Simulation summary

| Compound | Space group | Case | Functional | Remark | Result |
|---|---|---|---|---|---|
| O11 Si4 V2 | P$\bar{1}$ | at T = 300 K | r2SCAN+U | - | cubic forces at classical thermal displacements percent of harmonic 14; four phonon percent of heat carrying phonons scattering 11; tunnelling percent of conductivity 18 |
| high-temperature clinoenstatite (MgSiO3) | C2/c | holes | r2SCAN + SOC | - | Seebeck coefficient at 300 K (doping 1e+18 per cm³) 676 μV/K; Seebeck coefficient at 300 K (doping 1e+19 per cm³) 478 μV/K; Seebeck coefficient at 300 K (doping 1e+20 per cm³) 283 μV/K; Seebeck coefficient at 300 K (doping 1e+21 per cm³) 109 μV/K |
| Al1 O6 Sc3 | R$\bar{3}$ | at T = 300 K | r²SCAN | - | cubic forces at classical thermal displacements percent of harmonic 13; four phonon percent of heat carrying phonons scattering 2; tunnelling percent of conductivity 4 |
| Gd1 H2 I4 U1 | P$\bar{6}$m2 | at T = 600 K | r2SCAN+rVV10 | - | median speed (heat carriers along the best direction) 1.5 km/s; median lifetime (heat carriers along the best direction) 8.9 ps |
| Ag1 F6 Pd1 | Cc | - | r2SCAN and HSE06 | - | elastic constant (C46) -5.7 GPa |
| Be1 Cd1 P4 Si2 | I$\bar{4}$ | - | r2SCAN + SOC | - | undoped Seebeck coefficient with scattering by density of states (900 K) -298 μV/K |
| Ag2 Cd1 Ge1 S4 | I$\bar{4}$2m | - | r2SCAN + SOC | The undoped crystal's own electrons and holes change the coefficient by 10 μV/K or more up to 10¹⁸ per cm³ at 900 K, and the second set's often at heavier doping and lower temperature too. Those values hang on the gap, and on giving electrons and holes the same relaxation time. r2SCAN usually makes a gap too narrow. HSE06 gives these bands a gap of 1.63 eV | undoped conductivity over relaxation time (600 K) 0.00069 ×10¹⁸ per Ω m s; undoped conductivity over relaxation time (900 K) 0.028 ×10¹⁸ per Ω m s |
| cesium pentafluorotellurate(IV) | Pnma | hole carriers | r2SCAN + SOC | The holes are so heavy that they may hop rather than move in bands, which the calculation assumes | Seebeck coefficient at 900 K (doping 1e+18 per cm³) 850 μV/K; Seebeck coefficient at 900 K (doping 1e+19 per cm³) 652 μV/K; Seebeck coefficient at 900 K (doping 1e+20 per cm³) 453 μV/K; Seebeck coefficient at 900 K (doping 1e+21 per cm³) 254 μV/K |
| beta-gold monoselenide | - | n-type carriers | HSE06 + SOC | - | Seebeck coefficient at 900 K (doping 1e+18 per cm³) -66 μV/K; Seebeck coefficient at 900 K (doping 1e+19 per cm³) -93 μV/K; Seebeck coefficient at 900 K (doping 1e+20 per cm³) -155 μV/K |
| α-lithium aluminum hydride | - | hole carriers | HSE06 + SOC | - | Seebeck coefficient at 900 K (doping 1e+18 per cm³) 700 μV/K; Seebeck coefficient at 900 K (doping 1e+19 per cm³) 502 μV/K; Seebeck coefficient at 900 K (doping 1e+20 per cm³) 305 μV/K; Seebeck coefficient at 900 K (doping 1e+21 per cm³) 124 μV/K |
| Ag1 S2 Y1 | P3m1 | - | r²SCAN | - | rms displacement at 298 K (Ag, c) 0.118 Å; rms displacement at 298 K (Ag, perpendicular to c) 0.201 Å; rms displacement at 298 K (Y, c) 0.122 Å; rms displacement at 298 K (Y, perpendicular to c) 0.093 Å; rms displacement at 298 K (S, c) 0.104 Å; rms displacement at 298 K (S, perpendicular to c) 0.104 Å |
| Ca1 In4 O8 Sr1 | R3m | at T = 300 K | r²SCAN | - | frequency below which heat is carried in 100 nm grains (50%) 61 cm-1; frequency below which heat is carried in 100 nm grains (90%) 176 cm-1 |
| zinc indate | Pnma | - | r²SCAN | - | mean phonon frequency (Zn) 185 cm-1; mean phonon frequency (In) 171 cm-1; mean phonon frequency (O) 427 cm-1 |
| C10H10LiNO3 | C2 | - | r2SCAN+rVV10 and r2SCAN | signs depend on the cell's orientation | piezoelectric stress coefficient (e14) -0.01 C/m²; piezoelectric stress coefficient (e16) -0.03 C/m²; piezoelectric stress coefficient (e21) 0.01 C/m²; piezoelectric stress coefficient (e22) 0.14 C/m²; piezoelectric stress coefficient (e23) 0.02 C/m²; piezoelectric stress coefficient (e25) -0.08 C/m² |
| lithium ditungstate | P$\bar{1}$ | - | r²SCAN | - | mean on site force constant (Li) 59 N/m; mean on site force constant (W) 848 N/m; mean on site force constant (O) 282 N/m |
| WMoS4 | Cmm2 | - | r2SCAN+rVV10 | - | nearest neighbours (W–S) 2.40 Å; nearest neighbours (Mo–S) 2.41 Å |
| Cu1 F6 Ge1 | P$\bar{1}$ | at T = 300 K | r²SCAN | - | cubic forces at classical thermal displacements percent of harmonic 17; four phonon percent of heat carrying phonons scattering 12; tunnelling percent of conductivity 7 |
| Al1 Ga1 S3 | Cc | at T = 600 K | r²SCAN | - | median free path (heat carriers) 45 nm; median speed (heat carriers) 2.7 km/s; median lifetime (heat carriers) 14 ps |
| Bi2Ti2O7 | C2/m | - | r²SCAN | has imaginary modes | most imaginary phonon frequency -36 cm-1; highest phonon frequency 871 cm-1; highest longitudinal phonon frequency at gamma 871 cm-1 |
| MgHgS2 | Cm | electrons | r2SCAN + SOC | - | Seebeck coefficient at 300 K (doping 1e+18 per cm³) -292 μV/K; Seebeck coefficient at 300 K (doping 1e+19 per cm³) -120 μV/K; Seebeck coefficient at 300 K (doping 1e+20 per cm³) -33 μV/K |
| B2 Ir3 Y1 | P6/mmm | - | PBEsol + SOC | - | superconducting gap 0.71 meV; gap spread 84 %; London penetration depth 65 nm; coherence length 83 nm; Sommerfeld coefficient with phonon enhancement 8.4 mJ/(K² mol of formula units); states of both spins at Fermi level 0.32 per eV per atom |
| Ba1 O6 Pd1 Te1 | P312 | at T = 600 K | r²SCAN | - | lattice thermal conductivity 4.0 W/(m K); isotopically pure lattice thermal conductivity 4.0 W/(m K); lattice thermal conductivity in 100 nm grains 3.4 W/(m K); lattice thermal diffusivity 1.6 mm²/s; isochoric heat capacity 2.49 MJ/(m³ K); heat capacity weighted anharmonic linewidth percent of frequency 1.8 |
| Cl15 Co1 Zr6 | Im$\bar{3}$m | - | r²SCAN | - | electronic permittivity 4.65; ionic permittivity 5.16; refractive index 2.16; birefringence 0.000; reflectance below the gap 0.134; electronic polarisability 70.9 Å³ per formula unit |
| α-titanium silicon carbide | - | - | r²SCAN | - | mean on site force constant (Ti) 280 N/m; mean on site force constant (Si) 102 N/m; mean on site force constant (C) 266 N/m |